r²SCAN run on monoclinic hafnium oxide, Ba–N complex (Ba_Hf–N_O), charge -1, on the O site with 3 Hf at 2.04 to 2.14 Å, atom: Hf with 6 O at 1.99 to 2.79 Å and 1 N at 2.06 Å, 2.1 Å from the defect finished: Hf Bader charge q (ground state) = 2.55 e, Hf Bader charge variation ΔQ with respect to the perfect lattice = -0.10 e
r²SCAN run on wurtzite AlN (P63mc), Y on Al's site next to Zn on Al's site, in its lowest form at each charge (remark: not checked against measurements) finished: defect relaxation volume for q = 0 = 15.3 Å3, strain derivative of the formation energy in charge state 0 under tensile biaxial strain in the (001) plane = -397 meV/%, dE_f/dε for uniaxial stress ∥ [100] (ε > 0 in tension, q = 0, min. over orientations) = -143 meV/%, strain derivative of the defect formation energy for uniaxial stress along [100] (tensile strain positive), charge state 0, maximum over defect orientations = -139 meV/%
DD-PBE0 on r²SCAN geometries run on single interstitial Zn atom in a-Na2Si2O5, average of the lowest-energy sites of the cells (remark: not checked against measurements; a learned potential made the glass) finished: (0/+2) defect level above the top of the valence band = 5.36 eV
ωB97X-D3(BJ) run on gaseous NbCl4(OiPr), name: tetrachloro(isopropoxo)niobium finished: ZPVE = 2.853 eV
r²SCAN run on amorphous Ga2O3, O atom (bonded to 3 Ga; 3.46 Å from the defect) at interstitial H (charge +1; as a hydroxyl; nearest metals Ga at 2.4 Å, Ga at 2.5 Å, Ga at 3.0 Å, Ga at 3.1 Å and Ga at 3.2 Å) (remark: not checked against measurements; a learned potential made the glass; without the cell's charged background, about 0.2 eV higher per unit of positive charge; with the core hole its sign may differ) finished: initial-state O 1s core-level shift (CLS) from the mean O binding energy in the defect-free film = -0.11 eV, defect-induced initial-state shift in the O 1s binding energy of the same atom = 0.11 eV
harmonic transition-state theory on r²SCAN+rVV10//rev-vdW-DF2 run on dissociation of adsorbed CH3OH into adsorbed CH3O and H on O-precovered Ru(10-15) (8.9 O atoms per nm²), lateral cell area: 1.35 nm² (remark: the same calculation in rev-vdW-DF2 missed its lab check on clean surfaces' barriers; the layer rearranges into a higher form than its reference, and a lower one may exist; the search may have missed a lower arrangement of the layer) finished: log10 of the forward rate coefficient in s⁻¹ at 200 °C = -1.8, log10 of the forward rate coefficient in s⁻¹ at 300 °C = 0.8, log10 of the forward rate coefficient in s⁻¹ at 400 °C = 2.7, log10 of the reverse rate coefficient in s⁻¹ per surface site at 300 °C, for unit coverages of the reacting species = 2.4
PBEsol run on clean p(2×2)-reconstructed Ge(100) surface with asymmetric dimers, band of the antisymmetric C-H stretch of CH2 bonded to C and N (the higher in wavenumber of 2 such; 2 modes per cell) at the reacting site after the step Hf(NEtMe)4 → Hf(NEtMe)3* + NEtMe*, A_cell = 1.3 nm² (remark: not checked against measurements; another conformer than in r2SCAN+rVV10; the product may have lower forms) finished: out-of-plane IR intensity per cell = 3.6 km/mol
LAK on r²SCAN geometries run on AlAs (F-43m) with Cd on 3.12% of the Al sites (6.8×10²⁰ cm⁻³), periodic array of neutral dopants, at the undoped r2SCAN lattice, no spin-orbit coupling (remark: the same calculation in HSE06 missed its lab check; the mass is rough, as the band is strongly mixed) finished: hole conductivity effective mass = 0.595 m_0, unscreened plasma frequency = 1.26 eV
RPBE run on Li diffusing along the Σ11 (113)[1-10] STGB of fcc Rh (remark: the same calculation in r2SCAN missed its lab check) finished: energy barrier for migration along [1-10] of the pair formed by Li on a Rh site and a Rh vacancy = 0.99 eV, energy barrier for migration along [33-2] of the pair formed by Li on a Rh site and a Rh vacancy = 1.66 eV, E_m^[1-10] (Li interstitial/interstitialcy) = 1.88 eV, E_m^[33-2] (Li interstitial/interstitialcy) = 1.96 eV
r²SCAN+rVV10 run on vacuum-separated HfO2 (-111) slab containing 6 cation layers and constructed from the monoclinic structure (space group P21/c), 2 H2O per face per 44 Å² cell, with 2 La substituting Hf and 1 O vacancy in the same cell, dopants in cation layer 2 (remark: not checked against measurements) finished: average effective coordination number of La = 6.95, average La bond length = 2.394 Å, mean net atomic charge of La from Bader analysis = 2.12 e, nearest-neighbor La–La distance = 3.65 Å, distance from the O vacancy to the nearest La atom = 3.45 Å, average change in bond vectors far from the dopants = 0.04 Å
r²SCAN ΔSCF run on zinc-blende cadmium telluride, Ag–P complex (Ag_Cd–P_Te), charge +2, atom: Ag with 1 P at 2.33 Å and 1 Te at 2.59 Å, part of the defect (remark: such values missed their lab check, which had only other elements) finished: ΔE_B(Ag 3d) relative to Ag_Cd (q = -1) = 1.45 eV, initial-state component of the Ag 3d XPS chemical shift, referenced to silver substituting for cadmium in the -1 charge state = 1.43 eV, final-state relaxation contribution to the Ag 3d BE shift (reference: Ag on the Cd sublattice at charge -1) = 0.02 eV
one-shot HSE06 on r²SCAN+rVV10 orbitals and geometries run on unsupported 8-cation-layer Hf0.5Zr0.5O2 (100) slab cleaved from the tetragonal P42/nmc phase, indices defined for lattice constants 3.6, 3.6, 5.2 Å, hafnium and zirconium occupying alternate planes, double-sided adsorption with 3 NH3 per side in a 37 Å² cell (remark: not checked against measurements; some molecules are loosely bound and turn easily; sensitive to the arrangement of H; the k-mesh can miss a band edge) finished: IP (average of both sides) = 5.56 eV, electron affinity E_vac − E_C (avg. of both sides) = 0.70 eV, calculated band-gap energy (counting any surface states) = 4.9 eV
r²SCAN run on amorphous In-Ga-Zn oxide (In:Ga:Zn = 2:1:2), O atom (bonded to 1 In, 1 Ga and 1 Zn; 3.43 Å from the defect) at interstitial H (charge -1; as H on metal; nearest metals In at 1.8 Å, In at 2.2 Å, Ga at 2.7 Å, Zn at 2.8 Å and Ga at 2.9 Å) (remark: not checked against measurements; a learned potential made the glass; usually not the lowest form at this charge; without the cell's charged background, about 0.2 eV higher per unit of positive charge; with the core hole its sign may differ) finished: initial-state O 1s core-level shift (CLS) from the mean O binding energy in the defect-free film = 0.05 eV, defect-induced initial-state shift in the O 1s binding energy of the same atom = -0.14 eV
harmonic transition-state theory on rev-vdW-DF2 run on AlH(CH3)2* → Al(CH3)2* + H* over Al-terminated Al3Ti(110) in the presence of 3.6 N(CH3)2 per nm², lateral cell area: 1.4 nm² (remark: this method missed its lab check on clean surfaces' barriers; the layer rearranges into a higher form than its reference, and a lower one may exist; any barrier to entering the layer is left out; only an estimate, as no saddle converged) finished: log10 of the unblocked reaction probability per gas-surface encounter at 300 °C (no blocking by the layer) = 0.0
CCSD(T)//ωB97X-D3(BJ) run on the gas-phase silylation SiH2I2 + Si2Cl6 → SiH2ISiCl3 + SiCl3I (remark: not checked against measurements) finished: enthalpy of reaction at 298 K = 1.7 kJ/mol
r²SCAN+rVV10 run on (101)-oriented alpha-cristobalite SiO2 with 4.9 Q3 Si-OH surface sites per nm², band of the antisymmetric C-H stretch of CH3 bonded to Mo (one mode per cell) at the reacting site after the step O-MoCl4* + AlMe3 → O-MoMeCl3* + AlMe2Cl (earlier: MoCl5 binds at O-H and loses Cl as HCl), A_cell = 1.6 nm² (remark: such values missed their lab check in r2SCAN+rVV10; the product may have lower forms) finished: harmonic wavenumber = 3159 cm^-1, Morse estimate of the anharmonic vibrational wave number = 3032 cm^-1, harmonic freq. (deuterated, H → D) = 2344 cm^-1
r²SCAN run on cubic diamond (carbon), substitutional Y impurity (Y_C), M_tot = 0 μ_B at q = +1, M_tot = 1 μ_B at q = 0 (remark: the spin is unsure; may be a broken-symmetry spin state) finished: ΔQ (+1/0) = 0.42 amu^½ Å, largest atomic displacement between the +1 and 0 charge states = 0.04 Å
r²SCAN on HSE06 geometries run on α-Al2O3 (R-3c), Ag on Al's site, charge -1, spin 1/2, about C1 symmetry, nucleus: O with 3 Al at 1.79 to 1.91 Å and 1 Ag at 2.08 Å, 2.08 Å from the atom with the most spin (remark: in a test radical the isotropic part was over 25% off the all-electron value) finished: isotropic hyperfine interaction with the oxygen-17 nucleus = -21.3 MHz, uniaxial hyperfine constant b of the oxygen-17 nucleus (A∥ = a + 2b) = -11.9 MHz
PBEsol run on amorphous InGaZnO4 surface carrying 6.9 × 10¹⁴ OH/cm², band of the Si-H stretch of SiH2 bonded to N and O (the lower in wavenumber of 2 such; one mode per cell) at the reacting site before the step O-H* + O-SiH2(NEt2)* → (O)2SiH2* + HNEt2 (earlier: SiH2(NEt2)2 binds at O-H and loses NEt2 as HNEt2), A_cell = 1.2 nm² (remark: not checked against measurements; one small patch, and a learned potential made the glass) finished: out-of-plane IR intensity per cell = 39 km/mol
r²SCAN run on zircon-type ZrSiO4, vacancy–H complex (Vac_O–H_i), defect charge of -1 (remark: such values missed their lab check) finished: initial-state shift in O 1s core-electron binding energy (ΔCEBE) from its perfect-crystal value, for a single atom 2.3 Å from the defect center = -0.20 eV, initial-state shift in O 1s core-electron binding energy (ΔCEBE) from its perfect-crystal value, for a single atom 2.4 Å from the defect center = -0.41 eV, initial-state shift in O 1s core-electron binding energy (ΔCEBE) from its perfect-crystal value, for a single atom 2.6 Å from the defect center = -0.31 eV, initial-state shift in O 1s core-electron binding energy (ΔCEBE) from its perfect-crystal value, for a single atom 2.7 Å from the defect center = -0.42 eV, initial-state O 1s core-level binding-energy shift relative to the perfect crystal (single atom 2.8 Å from the defect center, lower value of the 2 inequivalent sites at that distance) = -0.51 eV, initial-state ΔE_B(O 1s) w.r.t. perfect crystal (one atom at r = 2.8 Å from defect center, higher-valued of 2 site types at this r) = -0.10 eV
HSE06 run on an O vacancy with added 2 H near the interface of amorphous Al2O3 on amorphous SiO2, 5.2 Å into the amorphous Al2O3 from interface 1 (remark: one site in one model; includes a wider rearrangement of the stack; the passivant doesn't stay bonded at the defect; not checked against measurements) finished: passivation energy gain relative to 2 free H atoms (positive = bound), for charge +1 both with and without the added atoms = 3.73 eV
r²SCAN molecular dynamics run on clean In0.5Ga0.5As(110) surface, recoil ejection of As from the surface, kick 25° from the outward normal at a random open azimuth to the As atom, which has 2 As-In and 1 As-Ga bonds to the surface and is outermost, 1.46 nm² cell at 0 K (remark: not checked against measurements; from the kinematics of one elastic head-on hit from behind, so not a sputtering threshold) finished: minimum incident He ion energy to reach the recoil threshold = 39.3 eV, minimum incident Ne ion energy to reach the recoil threshold = 11.3 eV, minimum incident Ar ion energy to reach the recoil threshold = 8.33 eV, minimum incident Kr ion energy to reach the recoil threshold = 7.58 eV, minimum incident Xe ion energy to reach the recoil threshold = 8.17 eV, electron beam energy at the knock-on threshold = 214 keV
binary-encounter-Bethe (BEB) theory on Hartree-Fock orbitals with an ωB97M-V threshold run on gaseous GeH3(hmds), name: (bis(trimethylsilyl)amino)germane (remark: not checked against measurements) finished: total ionization cross section at an incident electron energy of 10 eV = 0.242 Å², total ionization cross section at an incident electron energy of 12 eV = 0.729 Å², total ionization cross section at an incident electron energy of 15 eV = 3.14 Å², total ionization cross section at an incident electron energy of 20 eV = 10.2 Å², total ionization cross section at an incident electron energy of 30 eV = 20.2 Å², total ionization cross section at an incident electron energy of 50 eV = 28.0 Å²
RPBE ΔSCF on r²SCAN+rVV10 geometries run on clean Pt(111) surface, O atom (in CO; bonded to C) of reacted Mo(CO)6 (split into C5MoO5 (on Pt) and CO (on Pt)), θ = 0.94 nm⁻² (remark: its lab check passed, but had no case like this; other products may be lower) finished: O 1s BE (vs. E_F, one-point calibration to experiment) = 532.50 eV
RPBE on rescaled r²SCAN geometries run on orthorhombic iridium monosilicide (Pnma, no. 62), V_Si–He complex, He with 6 Ir and 2 Si neighbors (remark: not checked against measurements) finished: vacancy trapping energy of interstitial helium neglecting zero-point energy (positive when trapping is favorable) = 1.79 eV, trapping energy of interstitial helium at the vacancy (positive if trapping is favourable, including r2SCAN zero-point energy) = 1.86 eV
PBE0-D3(BJ)/SMD//B3LYP-D4 run on breaking of the Y-O bond of Y(OH)2(H2O)-OSi(OH)3 by water in aqueous solution (a model cluster for yttrium silicate), hydrolysis pathway, in pure water, 3 extra water molecules treated explicitly (remark: this method missed its lab check; the metal has fewer neighbors than in many solids, so may react far more easily than its film; the metal may hold too few waters; ωB97M-V's barriers on metals are below measured ones; forms with a further bridge, which can be much lower, were left out) finished: Gibbs free energy barrier at 25 °C (largest rise from the reactants or any preceding minimum) = 29.5 kJ/mol, common logarithm of the transition-state theory (TST) rate per bond per second in pure water at 25 °C = 7.6
PBEsol + non-self-consistent spin-orbit coupling on rescaled r²SCAN geometries run on trigonal Pt2Al3 (P-3m1, no. 164), isolated [10-10] wire in vacuum, 0.65 nm in diameter,, Al9Pt6 per period, 15 atoms in total (remark: partly reconstructed from the ideal cut) finished: N(E_F) = 0.480 states/(eV atom)
TASK on r²SCAN geometries run on Si-doped MgZnO2 (Pmc2₁), 6.25% Si_Zn, 1.3×10²¹ cm⁻³, ordered alloy, periodically repeated neutral dopants, lattice constants fixed at the undoped r2SCAN values, no SOC (remark: not checked against measurements) finished: dopant scattering strength for electrons 1.26 eV from the band edge at scattering vector 0.74 Å⁻¹, as rms matrix element times cell volume = 43 eV Å³
RPBE on rescaled rev-vdW-DF2 geometries run on atomic P on the ferromagnetic Ni(111) surface, lowest-energy site at a coverage of 2.1 P/nm² (remark: the same calculation in rev-vdW-DF2 missed its lab check on pure metals) finished: binding energy of P to the surface with respect to gaseous PH3 minus 3/2 H2 (negative when exothermic) = -1.19 eV
ωB97X-D3(BJ) run on entrance-channel complex of the gas-phase WH2Br3 + AlH3 → WH3Br2 + AlH2Br exchange reaction, doublet state finished: distance between the W and Br atoms whose bond is broken in the reaction = 2.40 Å, bond order (Mayer) of the W–Br bond broken on going from reactants to products = 1.20, distance between the Al and H atoms whose bond is broken in the reaction = 1.78 Å, bond order (Mayer) of the Al–H bond broken on going from reactants to products = 0.36, W-H bond distance (bond that forms during the reaction) = 1.79 Å, Mayer bond order of the W–H bond formed in the reaction = 0.57
HSE06 run on zincite (zinc oxide), Cu–Mg complex (Cu_Zn–Mg_Zn), charge +1, spin 1, about C1 symmetry, nucleus: Cu with 4 O at 1.89 to 1.90 Å, part of the defect and with the most spin (remark: transition-metal guests' couplings missed their lab check; much of the isotropic part may be the PAW potential's error; the orbital term is left out, and may be large) finished: ⁶³Cu HFC principal component of least magnitude = -200 MHz, ⁶³Cu principal hyperfine coupling constant (intermediate in magnitude) = -302 MHz, ⁶³Cu hyperfine A-tensor eigenvalue with the largest absolute value = -348 MHz, core-electron part A_1c of the ⁶³Cu contact hyperfine coupling = -150 MHz
HSE06 ΔSCF on r²SCAN geometries run on 4H-silicon carbide, interstitial Ag (Ag_i), 4H polytype, charge +1, atom: Si with 4 C at 1.80 to 2.07 Å and 1 Ag at 2.26 Å, 2.3 Å from the defect (remark: such values missed their lab check; the frozen core may make Si's shifts 10 to 20% too large) finished: Si 2p XPS chemical shift vs. the equivalent site in the defect-free crystal = 0.80 eV, Si 2p core-level binding energy shift relative to the average over Si sites in the perfect crystal = 0.82 eV